Calculated properties

With DFT (LDA), we obtain for a neutral vacant Cu site (site 3 of 3) in eta2-AlCu (30-site supercell, μ_Cu at the Cu-rich limit) (remark: doubtful: it includes the strain energy of another functional's geometry) a defect formation energy of 1.0 eV.
With PBEsol+D3(BJ), we obtain for a (110) slab of rock salt cesium chloride (Fm$\bar{3}$m) (4.9 Å thick layer) an electron affinity of 1.2 eV.
With PET-OMat-S (machine-learned potential), we obtain for a Ta atom occupying a Zr lattice site (4-fold site) in Zr$_3$GeO$_8$ (I$\bar{4}$2m) (1 of 6 replaced) a substitution energy of 2.5 eV.
With HSE06@PBE, we obtain for a free-standing 2D crystal of ordered AlSe$_{0.5}$S$_{0.5}$ (P$\bar{3}$m1) (number of layers: 3) (remark: doubtful) an ionization potential of 6.1 eV.
Calculations on ordered RuGe$_{0.25}$Si$_{0.75}$ (R3) with DFT (LDA) yield a lattice constant a of 6.630 Å and a lattice constant c of 8.217 Å.
Calculations on a (001) slab of cobalt chromium silicide CoCrSi$_2$ (P2$_1$) (4.5 Å thick layer) with DFT-r2SCAN yield a work function of 4.1 eV.
With r²SCAN+D3(BJ)-ATM, we obtain for Ga$_3$PAs$_2$ (Imm2) (remark: doubtful: it includes the strain energy of another functional's geometry) an energy of formation of -0.5 eV per atom.
Calculations on a (110) slab of rock salt lead selenide (Fm$\bar{3}$m) (17.4 Å thick layer) with PET-OMAD-S (machine-learned potential) yield a surface energy of 0.4 J/m².
Calculations on a Br atom occupying a S lattice site (4-fold site) in Chevrel-phase lanthanum molybdenum sulfide (1 of 16 replaced) with r²SCAN+SOC (remark: doubtful: it includes the strain energy of another functional's geometry) yield a substitution energy of 0.6 eV.
With DFT-r2SCAN, we obtain for a (0001) slab of hexagonal yttrium oxide (P$\bar{3}$m1) (11.6 Å thick layer) a surface energy of 0.9 J/m². In experiments on Y2O3 (cubic, Ia-3), the mean surface energy is 1.66 J/m² (surface enthalpy).
With DFT-r2SCAN, we obtain for a (111) slab of calcium osmium hydride Ca$_2$OsH$_6$ (Fm$\bar{3}$m) (8.3 Å thick layer) an electron affinity of 0.8 eV.
With DFT-PBEsol, we obtain for a (001) slab of titanium molybdenum silicide Ti$_2$MoSi$_6$ (C222) (12.9 Å thick layer) a work function of 3.7 eV.
Calculations on ordered Sn$_{0.5}$Ge$_{0.5}$ (P6$_3$mc) with GFN1-xTB (tight binding) yield a volume of 28 Å³ per atom.
Calculations on a (110) slab of B2 iron monoaluminide (8.1 Å thick layer) with DFT-PBE yield a work function of 4.6 eV.
With SevenNet-0 (machine-learned potential), we obtain for a Ti atom occupying a Sc lattice site in scandium zinc aluminum oxide ScZnAlO$_4$ (R3m) (1 of 4 replaced) a substitution energy of 1.8 eV.
With DFT (LDA), we obtain for a (100) slab of Ag$_2$HgSiTe$_4$ (I$\bar{4}$2m) (12.4 Å thick layer) a computed band gap of 0.9 eV.